Calculated properties

According to ωB97M-V/C-PCM//B3LYP-D4, the transformation of SiF2(OSiH3)2 + H3PO4 into SiF2(OSiH3)(OP(O)(OH)2) + SiH3(OH) with H2O as the solvent (undissociated species, c = 1 mol/L, pure H2O as implicit solvent only) (remark: checked against only a few measurements) has a Gibbs free energy of reaction at 25 °C of 24.5 kJ/mol.
According to r2SCAN with HSE06 band edges, Rh on Si's site in 4H-SiC in P63mc (on the 2b site with 4 C neighbours at a mean 1.89 Å) (remark: less sure for a partly filled d or f shell; the host's gap may be too narrow) has a (0/+1) defect level above the top of the valence band of 1.76 eV, a (0/+1) defect level below the bottom of the conduction band of 1.38 eV, a (-1/0) defect level above the top of the valence band of 2.32 eV, a (-1/0) defect level below the bottom of the conduction band of 0.82 eV, a (-2/-1) defect level above the top of the valence band of 2.81 eV and a (-2/-1) defect level below the bottom of the conduction band of 0.33 eV.
According to LAK on r2SCAN geometries, an H atom (neighbours Zn at 1.71 Å (which has 4 O), Ga at 1.75 Å (4 O); nearest O at 2.55 and 2.65 Å) at an O vacancy holding two H (charge 0; as two H on metals; the missing O was bonded to 2 Ga and 1 Zn; nearest metals Ga at 1.9 Å, Zn at 2.1 Å, Ga at 2.5 Å, Ga at 3.1 Å and Zn at 3.4 Å) in non-crystalline InGaZnO4 (remark: such values missed their lab check, which had only other elements; a learned potential made the glass) has a C_Q (e²qQ/h) of ²H of 0.080 MHz and a ηQ of 0.02.
At the ωB97M-V//ωB97X-D3(BJ) level, the gas-phase dissociative ionization e⁻ + SiH(NHMe) → SiH + NHMe⁺ (rearranged) + 2 e⁻ (remark: not checked against measurements) shows a thermochemical threshold at 0 K of 10.30 eV.
At the r2SCAN + SOC + Boltzmann transport level, hexagonal Cu2La in No. 191 (remark: the same calculation in r2SCAN missed its lab check) shows a ρa(373 K), phonon-limited of 21.3 μΩ cm, a ρph along the c axis at 373 K of 35.6 μΩ cm and a direction-averaged phonon-limited resistivity at 373 K of 24.6 μΩ cm.
According to rev-vdW-DF2, the reaction MoOCl4(g) + 4/3 CH3OH(g) → Mo(s) + 1/3 CO2(g) + CO(g) + 4 HCl(g) + 2/3 H2O(g) (remark: this method missed its lab check, putting depositions too far uphill) has a ΔEel for the reaction of 2.64 eV, a free energy change of the reaction at 200 °C, 1 bar of each gas of -0.14 eV, a free energy change of the reaction at 300 °C, 1 bar of each gas of -0.63 eV and a free energy change of the reaction at 400 °C, 1 bar of each gas of -1.12 eV.
According to PBEsol (partly with r2SCAN force constants) + T-matrix and Boltzmann transport, the hydrogen interstitial (H_i) in monoclinic O2Zr in No. 14 (charge state +1, free-carrier scattering neglected, defect concentration 1 × 10²⁰ cm⁻³, directionally averaged) (remark: the same calculation in r2SCAN missed its lab check on dopants that give free carriers; the defect's scattering is probably a little low; the host's anharmonic force constants fit less well than usual) has a drop in κ_lat at T = 300 K of 3.7 % and an increase in thermal resistivity at 300 K of 3.6 m K/kW.
At the DFT (r2SCAN) level, an oxygen-site vacancy (V_O) in monoclinic HfO4Zr in No. 7 (at an O site coordinated by 2 Hf and 2 Zr (mean distance 2.19 Å), magnetic moment 1 μB in charge state +1 and 0 μB in charge state 0, metastable configuration in charge state +1) (remark: this method missed its lab check) shows a (0/+1) defect level above the top of the valence band of 3.07 eV and a (0/+1) defect level below the bottom of the conduction band of 1.40 eV.
At the a collision-limit estimate on ωB97M(2)//PBE0-D3(BJ) with Lindemann falloff level, the gas-phase reaction BH2N(C(CH3)(NCH3))(CH3) → BH2N(C(CH3)(N))(CH3) + CH3 (remark: not checked against measurements) shows a log10(k_max / s⁻¹) at 300 °C in 100 Pa N2, with k_max an upper bound on the rate constant of -11.1.
According to DD-RSH-CAM, substitutional hafnium on the gallium site (Hf_Ga) in monoclinic Al7GaN8 in No. 8 (ordered alloy) (remark: spin-orbit coupling matters here, and is left out; less sure for a partly filled d or f shell; a lower state may be missing; a charge may not be stable; this method missed its lab check) has a (-1/0) defect level above the top of the valence band of 5.95 eV and a (-1/0) defect level below the bottom of the conduction band of 0.04 eV.
According to ωB97M-V//PBE0-D3(BJ), the gas-phase reaction SiHCl3 → SiHCl2 + Cl (remark: not checked against measurements) has a reaction enthalpy at 298 K of 467.2 kJ/mol.
At the r2SCAN+rVV10 level, CoCp2 adsorbed on bare W(110) (non-dissociative adsorption, θ = 0.88 nm⁻²) (remark: partly dissociated, with a bond stretched by over 18%) shows a sum of the net atomic Bader charges over the adsorbate of -1.92 e, a change in work function on adsorption (ΔΦ) of -1.46 eV and an absolute Hirshfeld spin moment of the adsorbate of 0.00 μ_B.
At the r2SCAN on r2SCAN+rVV10 geometries level, a surface O atom (bonded to Si, and to Hf of the adsorbate; 0.3 Å below the adsorbate-free surface's top heavy atom) beside the adsorbed product of the step O-H* + HfCl4 → O-HfCl3* + HCl on α-quartz SiO2(0001) with 9.7 geminal silanols per nm² (coverage 0.70 per nm²) (remark: the product may have lower forms) shows a Q_Bader of O (ground state) of -1.42 e and a net Bader charge of the core-ionized oxygen atom, core-hole charge included of -0.82 e.
At the transition-state theory on PBEsol with r2SCAN+rVV10's prefactor level, a single Rh adatom at an A step (with a square microfacet) of Ir(111) (remark: the same calculation in r2SCAN+rVV10 missed its lab check on barriers) shows a step-edge diffusion hop rate per path along the lower side of the step at 25 °C of 3.4e-05 s⁻¹, a step-edge diffusion hop rate per path along the lower side of the step at 100 °C of 0.098 s⁻¹, a step-edge diffusion hop rate per path along the lower side of the step at 250 °C of 880 s⁻¹ and a step-edge diffusion hop rate per path along the lower side of the step at 400 °C of 140000 s⁻¹.
At the ωB97M-V//ωB97X-D3(BJ) level, the gas-phase dissociative ionization e⁻ + Te(iPr) → Te + iPr⁺ + 2 e⁻ (remark: not checked against measurements; a structure keeps a stray imaginary mode) shows a thermochemical threshold at 0 K of 9.30 eV.
At the LAK level, cubic Al2IrLi in No. 225 (after r2SCAN structural relaxation) shows a ballistic conductance per unit area across the (001) plane of 0.891 ×10¹⁵ S/m², a ballistic conductance per unit area across the (110) plane of 0.884 ×10¹⁵ S/m² and a ballistic conductance per unit area across the (111) plane of 0.871 ×10¹⁵ S/m².
According to DD-PBE0 on r2SCAN geometries, Cu_i in amorphous La2O3 (averaged over the lowest-energy site in each cell) (remark: not checked against measurements; a learned potential made the glass) has a (+1/+2) defect level above the top of the valence band of 1.45 eV.
According to DFT (r2SCAN), Mg substituting for Al at the Σ3 (112)[1-10] symmetric tilt grain boundary in CsCl-type NiAl (1.24 solute atoms per nm²) has a closest Mg-Ni approach of 2.51 angstrom, a closest Mg-Al approach of 2.62 angstrom and a grain boundary expansion relative to the clean boundary, measured along the boundary normal of 0.02 angstrom.
According to HSE06 on r2SCAN geometries, an O atom (neighbours Ga at 1.81 Å (which has 4 O), Ga at 1.86 Å (3 O), In at 2.25 Å (6 O); 2.69 Å from the defect) at an O vacancy (charge +1; the missing O was bonded to 1 In, 1 Ga and 2 Zn; nearest metals Ga at 1.7 Å, Zn at 2.2 Å, In at 2.4 Å, Zn at 2.9 Å and Ga at 3.2 Å) in amorphous mixed oxide of indium, gallium and zinc in the atomic proportions 1:1:2 (remark: not checked against measurements; a learned potential made the glass; this form is never the stable one in HSE06) has an isotropic component of the ¹⁷O hyperfine tensor of -46.0 MHz, a ¹⁷O hyperfine coupling Axx (smallest-magnitude principal value) of -33.3 MHz, a ¹⁷O hyperfine principal value (intermediate in magnitude) of -34.1 MHz and a ¹⁷O HFC tensor principal value of greatest magnitude of -70.5 MHz.
According to DFT (r2SCAN), polar orthorhombic (Pca21) Hf0.5Zr0.5O2 ((111) film at -3% biaxial strain, one quasi-random Hf16Zr16O64 cell, uniform polarization reversal with oxygen crossing the cation planes, through Pbcm) (remark: not checked against measurements) has a ferroelectric switching energy barrier of 130.1 meV per formula unit and a half the switched polarization along c of 65.9 μC/cm2.
At the r2SCAN+rVV10 level, an Al atom (bonded to O and 2 C, and to 2 Rh of the surface) of intact adsorbed AlMe2(OiPr) on clean Rh(111) (surface concentration Γ = 1.01 nm⁻²) (remark: partly dissociated, with a bond stretched by over 18%; at best metastable, as a reacted form is lower) shows an aluminum–oxygen bond length of 1.78 angstrom, a minimum bond distance r_min(Al–C) of 1.95 angstrom, a maximum Al–C bond length of 2.33 angstrom, an Al(adsorbate)-Rh(surface) bond distance of 2.50 angstrom and a height h above the top non-H atom of the adsorbate-free slab of 2.1 angstrom.
According to DFT (PBEsol), the band of the antisymmetric Zn-O stretch of O bonded to four Zn (mixed with the skeletal bend at Zn bonded to two F and two O; skeletal bend at Zn bonded to F and three O; 8 modes per cell) on fluorinated wurtzite ZnO(10-10), with 11.9 F per nm² (1.3 nm² cell) (remark: such values missed their lab check in r2SCAN+rVV10) has an intensity-weighted band centre (harmonic) of 504 cm-1.
According to transition-state theory on r2SCAN+rVV10, bis(tert-butylimido)bis(dimethylamido)molybdenum adsorbed on a full inhibitor layer of bis(dimethylamino)dimethylsilane (bound by SiMe2(NMe2)2 + H* → SiC4H12N* + C2H7N; 1.8 per nm²), less one molecule per cell, on amorphous Al2O3 with 7.2 OH per nm² (1.11 nm² cell) (remark: not checked against measurements; crowded by its periodic images; it binds more strongly between the inhibitors; one patch of a glass that a learned potential made; rates may be too high at low temperature; the slab has a lower form; with estimated vibrations) has an Arrhenius activation energy for molecular desorption (250 °C) of 1.14 eV, a log10 of the pre-exponential for desorption of the adsorbed molecule without reaction, in s⁻¹, at 250 °C of 19.7, a log10 k_des (k_des in s⁻¹) for desorption of the intact molecule at 150 °C of 6.1, a log10 k_des (k_des in s⁻¹) for desorption of the intact molecule at 250 °C of 8.7 and a log10 k_des (k_des in s⁻¹) for desorption of the intact molecule at 350 °C of 10.5.
According to DFT (PBEsol), vacancy-compensated B-doped Pca2₁ HfO2, B on 6.25% of cation sites and vacancies on 1.56% of O sites (unstressed, a single quasi-random Hf30B2O63 supercell, uniform P reversal in which polar and spacer layers trade places) (remark: not checked against measurements; another path to the same state is lower) has a ferroelectric switching energy barrier of 80.8 meV per formula unit.